Crystal, System, Theory, d(As–Ga) at the TS (bond formed) [Å], d(H–As) at the TS (bond formed) [Å], TS bond length of the As–H bond that is cleaved [Å], Minimum possible magnitude of the imaginary frequency at the saddle point [cm⁻¹]
(001)-oriented GaAs with a clean c(4×4)α surface, "reaction AsH2C(CH3)3(g) → AsHC(CH3)3* + H* (dissociative adsorption; AsHC(CH3)3 goes to the Ga atom and H to the As atom) at the two atoms of one dimer (bare Ga and bare As), the dimer is the middle one of its block, 1.28 nm² cell", r2SCAN+rVV10, 2.44, 1.81, 1.86, 718